O interstitial defect in amorphous InGaZnO4, cooling rate = 270 K/ps, at a site where it rests at charge 0 as a peroxide ion, with O bonded to Zn at 2.00 Å, In at 2.09 Å, and O bonded to In at 2.12 Å, Zn at 2.27 Å, Zn at 2.32 Å by DFT-r2SCAN (remark: a learned potential made the glass; not checked against measurements, and a related check on crystals missed; one site in one model; includes a lasting rearrangement of the glass) → E(0/2−) - E_VBM 0.13 eV